SnS2 (space group Pbcn) by vdW-DF → mean atomic volume 25.0 Å3/atom
SrLaAl$_2$Si$_2$ (space group P$\bar{3}$m1) by HSE06 → mean atomic volume 23.8 Å3/atom
In2Ga2PAs3 (space group P3m1), at 2 GPa by r2SCAN+D3(BJ)-ATM → mean atomic volume 23.9 Å3/atom
Pb3Ge5 (space group Amm2), +2.25% biaxial strain in the (010) plane by PET-OMat-S (machine-learned potential) (remark: doubtful: it relaxed to a cell whose proportions differ from the given one's by over 8%) → mean atomic volume 31.3 Å3/atom
RhPt$_5$ (space group Cmmm), -1.5% biaxial strain in the (010) plane by HSE06 → mean atomic volume 14.7 Å3/atom
KNaCdSn (space group F$\bar{4}$3m) by PBEsol → mean atomic volume 26.1 Å3/atom
Pb2Ge3SeTe4 (space group Imm2) by r2SCAN → mean atomic volume 30.6 Å3/atom
SrMgAgSn2 (space group F222) by r2SCAN → mean atomic volume 26.5 Å3/atom
VInO2 (space group R-3m) by r2SCAN+D3(BJ) (remark: doubtful: the cells may be in different spin or electronic states, so their differences needn't come from the stated change) → mean atomic volume 12.8 Å3/atom
La2Rh4CoNiB2 (space group I4/mmm) by PBEsol → mean atomic volume 14.4 Å3/atom
KNaHgTe2 (space group I-4m2) by HSE06 → mean atomic volume 33.9 Å3/atom
Ba$_2$SrNa (space group Pmmm) by PBEsol → mean atomic volume 51.9 Å3/atom